{"compound": "L12 Ni3Ge", "system": "on the lattice of Ni3Si", "method": "DFT (PBEsol)", "magnetic moment per atom [Bohr magnetons per atom]": 0.0}